We ran rev-vdW-DF2 on an ordered monolayer of the phosphonic acid C11H26NO3P (R-PO(OH)2 → RPO3H* + H*, R = 11-aminoundecyl, H* on a surface anion) on bare anatase TiO2(101) (3.45 molecules per nm², 2 per cell) (remark: this kind of calculation missed its lab check; such changes were mostly too negative) and found that its work function change upon coating (vacuum level shift, no band bending) is -1.26 eV. When an ordered monolayer of the phosphonic acid C12H24F3O3P (R-PO(OH)2 → RPO3H* + ½ H2, R = 12,12,12-trifluorododecyl) on bare Ir(111) (3.14 molecules per nm², 1 per cell) is calculated with BEEF-vdW on rev-vdW-DF2 geometries (remark: this kind of calculation missed its lab check; such changes were mostly too negative), the overlayer-induced change in work function ΔW is -1.12 eV. When an ordered monolayer of the thiol C12H26S (R-SH → RS* + H*, R = dodecyl, H* on a surface anion) on adsorbate-free RuO2(110) (grafting density 3.4 molecules/nm², 2 per simulation cell) is calculated with BEEF-vdW on rev-vdW-DF2 geometries (remark: this kind of calculation missed its lab check; r2SCAN+rVV10's magnetism here may be an artefact; such changes were mostly too negative; without spin, though the layer may be magnetic), the overlayer-induced change in work function ΔW is -0.81 eV. We ran BEEF-vdW on rev-vdW-DF2 geometries on an ordered monolayer of the thiol C8H18S (R-SH → RS* + H*, R = octyl, H* on a surface anion) on bare MgO(100) (3.79 molecules per nm², 1 per cell) (remark: this kind of calculation missed its lab check; such changes were mostly too negative; protons moved, so the layer isn't quite the equation's product) and found that its work function change upon coating (vacuum level shift, no band bending) is -0.96 eV. When an ordered monolayer of the sulfonic acid C12H26O3S (R-SO3H → RSO3* + H*, R = dodecyl, H* on a surface anion) on bare tetragonal SrTiO3(001), TiO2-ended (grafting density 3.3 molecules/nm², 1 per simulation cell) is calculated with optB88-vdW on rev-vdW-DF2 geometries (remark: this kind of calculation missed its lab check; such changes were mostly too negative), the work function change upon coating (vacuum level shift, no band bending) is -1.12 eV. When an ordered monolayer of the carboxylic acid C12H22O2 (R-COOH → RCOO* + H*, R = undec-10-enyl, H* on a surface anion) on adsorbate-free GaN(10-10) (grafting density 3.04 molecules/nm², 1 per simulation cell) is calculated with r2SCAN+rVV10 on rev-vdW-DF2 geometries (remark: this kind of calculation missed its lab check; such changes were mostly too negative), the work function change upon coating (vacuum level shift, no band bending) is -1.09 eV. When an ordered monolayer of the carboxylic acid C7H5F9O2 (R-COOH → RCOO* + H*, R = 1H,1H,2H,2H-perfluorohexyl, H* on a surface anion) on adsorbate-free AlN(10-10) (grafting density 2.59 molecules/nm², 2 per simulation cell) is calculated with r2SCAN+rVV10 on rev-vdW-DF2 geometries (remark: this kind of calculation missed its lab check; such changes were mostly too negative), the work function change upon coating (vacuum level shift, no band bending) is -0.11 eV. We ran rev-vdW-DF2 on an ordered monolayer of the amine C12H27N (R-NH2 → RNH2*, R = dodecyl) on bare α-Al2O3(1-102) (2.74 molecules per nm², 2 per cell) (remark: this kind of calculation missed its lab check; such changes were mostly too negative) and found that its work function change upon coating (vacuum level shift, no band bending) is -2.04 eV. When an ordered monolayer of the carboxylic acid C12H22O2 (R-COOH → RCOO* + ½ H2, R = undec-10-enyl) on clean platinum (111) surface (grafting density 3.75 molecules/nm², 1 per simulation cell) is calculated with optB88-vdW on rev-vdW-DF2 geometries (remark: this kind of calculation missed its lab check; such changes were mostly too negative; noisy by about 0.05 eV), the overlayer-induced change in work function ΔW is -1.64 eV. We ran r2SCAN+rVV10 on rev-vdW-DF2 geometries on an ordered monolayer of the carboxylic acid C7H6O2 (R-COOH → RCOO* + ½ H2, R = phenyl) on clean copper (110) surface (grafting density 3.19 molecules/nm², 2 per simulation cell) (remark: this kind of calculation missed its lab check; such changes were mostly too negative; a thicker slab binds a little more weakly) and found that its overlayer-induced change in work function ΔW is -0.53 eV. We ran rev-vdW-DF2 on an ordered monolayer of the phosphonic acid C11H26NO3P (R-PO(OH)2 → RPO3H* + ½ H2, R = 11-aminoundecyl) on bare Mo(110) (4.77 molecules per nm², 1 per cell) (remark: this kind of calculation missed its lab check; such changes were mostly too negative; its size may be too small, as electrons can leak through the layer) and found that its overlayer-induced change in work function ΔW is -3.28 eV. When an ordered monolayer of the carboxylic acid C12H25NO2 (R-COOH → RCOO* + H*, R = 11-aminoundecyl, H* on a surface anion) on adsorbate-free Cu2O(111) (grafting density 4.84 molecules/nm², 3 per simulation cell) is calculated with rev-vdW-DF2 (remark: this kind of calculation missed its lab check; such changes were mostly too negative; a non-stoichiometric surface may be more stable; not every molecule is bonded to the surface; protons moved, so the layer isn't quite the equation's product; includes a rearrangement of the surface), the work function change upon coating (vacuum level shift, no band bending) is -2.38 eV. We ran rev-vdW-DF2 on an ordered monolayer of the phosphonic acid C10H6F17O3P (R-PO(OH)2 → RPO3H* + H*, R = 1H,1H,2H,2H-perfluorodecyl, H* on a surface anion) on uncoated wurtzite-phase ZnO (10-10) (grafting density 2.39 molecules/nm², 2 per simulation cell) (remark: this kind of calculation missed its lab check; such changes were mostly too negative) and found that its work function change upon coating (vacuum level shift, no band bending) is 0.19 eV. When an ordered monolayer of the phosphonic acid C4H11O3P (R-PO(OH)2 → RPO3* + H2, R = butyl) on clean gold (111) surface (grafting density 3.92 molecules/nm², 2 per simulation cell) is calculated with BEEF-vdW on rev-vdW-DF2 geometries (remark: this kind of calculation missed its lab check; such changes were mostly too negative; without the herringbone reconstruction), the overlayer-induced change in work function ΔW is 0.35 eV. We ran r2SCAN+rVV10 on rev-vdW-DF2 geometries on an ordered monolayer of the alkene C8H8 (C-H* + R-CH=CH2 → C-CH2CH2R*, R = phenyl) on diamond(111), with one H on each top C atom (3.65 molecules per nm², 1 per cell) (remark: this kind of calculation missed its lab check; such changes were mostly too negative) and found that its work function change upon coating (vacuum level shift, no band bending) is 0.00 eV. When an ordered monolayer of the phosphonic acid C2H7O3P (R-PO(OH)2 → RPO3H* + ½ H2, R = ethyl) on clean tantalum (110) surface (grafting density 5.21 molecules/nm², 2 per simulation cell) is calculated with r2SCAN+rVV10 on rev-vdW-DF2 geometries (remark: this kind of calculation missed its lab check; such changes were mostly too negative), the overlayer-induced change in work function ΔW is -3.04 eV.